crystal  symmetry  system  theory  remark  result
Si15C  Amm2  -  GFN1-xTB (tight binding)  -  shear modulus (Hill average) 47.79 GPa; Young's modulus (Hill average) 121.7 GPa
Co4ZrSrGe4  C2/m  +0.75% (010) biaxial strain  DFT-PBEsol  -  density of states within about 0.2 eV of the Fermi level 0.661 states/eV per atom; energy relative to the unstrained cell 1.086 meV/atom; mean in-plane stress, positive in tension 1.625 GPa
SnSi3C4  P-43m  +0.8% uniaxial strain along [111]  DFT (LDA)  -  static dielectric constant 11.5
AlAuBi2Se5  P3m1  in the Y2AuAlSe5 lattice  DFT-PBEsol  doubtful  density of states within about 0.2 eV of the Fermi level 0.144 states/eV per atom
TiHf3S4Se4  P3m1  -  PBE+D3(BJ)  without LO-TO splitting  highest zone-center phonon 322 cm-1
AlIn3NAs3  P3m1  -  GFN1-xTB (tight binding)  -  volume 22.7 Å³/atom
BaTiO3 (barium metatitanate)  I4/m  -1% (001) biaxial strain  DFT-PBE  -  hole mass (harmonic mean over directions) 2.360 m_e; energy relative to the unstrained cell 1.184 meV/atom; mean in-plane stress, positive in tension -0.999 GPa
MoTiN2  P-3m1  +1.5% (0001) biaxial strain, out-of-plane dimension fixed  AM05  -  mean Fermi velocity 3.220 10⁵ m/s